First-principles data

r2SCAN with HSE06 band edges run on ScCu2Ga on 6H-SiC(0001) (remark: this method failed its lab check) finished: electron barrier = 1.08 eV, hole barrier = 1.83 eV
r2SCAN+rVV10 with HSE06 band edges run on Sr3BiN(110) on top of gadolinium orthogallate (100) (remark: 4f levels left out) finished: valence offset (film less substrate) = 4.86 eV, conduction offset (film less substrate) = -0.24 eV